Task: estimate the vdW-DF-C09 result for a neutral F interstitial defect in Ba2TiPbO6 (space group No. 99) (30-atom cell, from the pure elements) (remark: doubtful: it includes the strain energy of another functional's geometry).
Answer: ΔEf -0.95 eV

Task: estimate the DFT-r2SCAN result for RuCoPd2Si8 (space group R-3m).
Answer: atomic volume 14.7 Å³ per atom

Task: estimate the DFT (LDA) result for a film, in (100) orientation, of Au3In (about 7 Å thick, with Co for the outermost Au).
Answer: theoretical energy band gap 0.00 eV

Q: What does optB88-vdW give for CoPdGe (space group P4/nmm)?
A: The net magnetic moment μ is 0.14 Bohr magnetons per atom.

Q: What does DFT-r2SCAN give for ordered Si0.375Ge0.625 (space group No. 215)?
A: The density ρ is 4.258 g/cm^3, the average nearest-neighbor distance is 2.415 angstrom, the a-axis lattice constant is 5.588 angstrom, the mean interatomic distance between silicon and its 4 nearest neighbouring atoms is 2.411 angstrom and the mean interatomic distance between germanium and its 4 nearest neighbouring atoms is 2.425 angstrom.

Task: estimate the DFT-PBE result for NbMo (space group No. 65).
Answer: average DOS within approximately ±0.2 eV of the Fermi level 0.630 states/eV per atom and average band velocity magnitude at EF 7.469 10⁵ m/s

Q: What does WC give for a sheet of PtSe2 (remark: doubtful: the average over energy may be far from the value at the Fermi level itself, and can even change the other way)?
A: The average DOS within approximately ±0.4 eV of the Fermi level is 0.012 states/eV per atom.

Q: What does DFT-r2SCAN give for S replacing Cl in matlockite-type SrFCl (space group No. 129) (1 in 8)?
A: The a-axis lattice constant is 4.125 angstrom, the lattice parameter c is 7.047 angstrom, the mean distance between the dopant and its 13 nearest neighbours is 3.280 angstrom and the volume change per atom is 0.798 %.